diffusion of the pair of substitutional C and a vacancy on Si sites along the (112)[1-10] symmetric tilt grain boundary in C11b WSi2 | RPBE (remark: not checked against measurements) | segregation energy referenced to the identical defect in bulk WSi₂ (negative values favor segregation) -3.24 eV